DFT results

zincblende SiC, Ni interstitial / DD-RSH-CAM (remark: a lower state may be missing; this method missed its lab check on levels) / ZPL position for hole capture by a center of charge 0 1.68 eV / lattice reorganization energy λ (h⁺ capture, initial q = 0) 0.45 eV / average phonon energy for hole capture in charge state 0 92 meV / Huang–Rhys factor S (lower bound, hole capture, q = 0) 4.9 / classical hole capture barrier (q = 0) 0.83 eV / luminescence band maximum for radiative capture of a hole by the defect with charge 0 1.22 eV